Computed values

compound	case	method	remark	quadrupole coupling C_Q of ⁷¹Ga [MHz]	field-gradient asymmetry η
amorphous InGaZnO4 generated with a cooling rate of 270 K/ps	Ga atom (neighbours O at 1.87, 1.87 and 1.91 Å; H at 1.51 Å; nearest metal In at 2.96 Å; 1.51 Å from the defect) at an O vacancy holding one H (charge -1; as H on metal; the missing O was bonded to 2 In and 1 Ga; nearest metals Zn at 1.7 Å, In at 2.0 Å, In at 2.5 Å, Zn at 3.0 Å and Ga at 3.5 Å)	r²SCAN	such values missed their lab check; a learned potential made the glass; it may ionize in a larger cell; metals trap two of the electrons, and in HSE06 such forms are almost never as stable as charge +1	-39.0	0.33